Simulation summary

Compound, Symmetry, Case, Method, Remark, Result
monoclinic Co2Pd3Ni3, #8, "silver incorporated on the palladium sublattice (AgPd) (next to 2 Co, 5 Ni and 5 Pd), 1 of 9 replaced", r2SCAN+rVV10, doubtful: it includes the strain energy of another functional's geometry, substitution energy E_sub 0.6 eV
orthorhombic Ti3Ru (010) surface, #71, film thickness 13.3 Å, HSEsol, -, workfunction 4.7 eV